First-principles data

Crystal & Space group & System & Functional & Formation energy [eV] \\
\hline
PtIr & R-3m, No. 166 & neutral vacant platinum site (Va(Pt)), supercell size: 32 atoms, chemical potential limit: Ir-rich & PET-OMat-S (machine-learned potential) & 1.02 \\